{"formula": "SrSiAs2", "sg": "I-42d", "xc": "DFT-PBEsol", "remark": "doubtful", "static relative permittivity": 19}
{"formula": "LiF", "sg": "P63/mmc", "experiment": "LiF (NaCl type, Fm-3m): static permittivity 9.2", "xc": "DFT (LDA)", "static relative permittivity": 6}
{"formula": "PbMg4Se5", "sg": "Imm2", "case": "with the lattice vectors of PbCd4Se5", "xc": "DFT-PBEsol", "static relative permittivity": 9}
{"formula": "orthorhombic lanthanum scandate", "case": "+1.2% uniaxial strain parallel to [010]", "experiment": "unstrained LaScO3 (Pnma): static permittivity 30 (298 K)", "xc": "DFT-r2SCAN", "static relative permittivity": 31}
{"formula": "RbK4AuSb2", "sg": "R-3m", "xc": "DFT-PBEsol", "remark": "doubtful", "static relative permittivity": 15}
{"formula": "SrSbBiO6", "sg": "P312", "case": "-1.5% uniaxial strain along [11-20]", "xc": "DFT-PBEsol", "static relative permittivity": 11}
{"formula": "ordered GaSe0.75S1.25", "sg": "P1", "xc": "DFT-r2SCAN", "static relative permittivity": 9}
{"formula": "lead titanate", "sg": "P21/m", "case": "biaxially strained by -1.5% in the (100) plane", "experiment": "unstrained PbTiO3 (phase not stated): static permittivity 200 (approximate, ceramic with PbTiO3 main phase)", "xc": "DFT-PBEsol", "static relative permittivity": 24}
{"formula": "RbScTe2", "sg": "P63/mmc", "case": "+1.6% biaxial strain in (0001), no Poisson relaxation", "xc": "DFT-r2SCAN", "static relative permittivity": 14}
{"formula": "LiBa2CuO4", "sg": "P4/mmm", "xc": "DFT-PBEsol", "remark": "doubtful: two programs disagree under PBEsol", "static relative permittivity": 51}
{"formula": "NaInSTe", "sg": "Cc", "xc": "DFT-PBEsol", "static relative permittivity": 10}
{"formula": "SrScTe3", "sg": "C2/m", "xc": "DFT-r2SCAN", "static relative permittivity": 16}
{"formula": "zincblende aluminum arsenide", "case": "-1.5% uniaxial strain parallel to [110]", "experiment": "unstrained AlAs (F-43m): static permittivity 10.06 (300 K)", "xc": "DFT-PBEsol", "static relative permittivity": 11}
{"formula": "NaLi2YP2", "sg": "P-3m1", "case": "with the lattice vectors of NaLi2AcP2", "xc": "DFT-r2SCAN", "static relative permittivity": 42}
{"formula": "CaB2HfO6", "sg": "R-3c", "case": "biaxially strained by -3.6% in the (0001) plane", "xc": "DFT-r2SCAN", "static relative permittivity": 11}
{"formula": "BaSr2Tl3S3Cl3", "sg": "Cm", "case": "biaxially strained by -1% in the (001) plane", "xc": "DFT-r2SCAN", "static relative permittivity": 10}